Calculated properties

1. BaSr2Ru3O9 [Cmmm]: DFT-PBEsol (remark: doubtful: it includes the strain energy of another functional's geometry) formation energy from the elements -1.83 eV per atom
2. Al$_2$Cu$_5$Ni [R-3m]: revTPSS (remark: doubtful: it includes the strain energy of another functional's geometry) formation energy from the elements -0.20 eV per atom
3. Li$_2$SO [P6$_3$mc]: MACE-MPA-0 (machine-learned potential) formation energy from the elements -1.22 eV per atom
4. Fe2CoNi [Cmcm]: DFT-PBEsol formation energy from the elements 0.02 eV per atom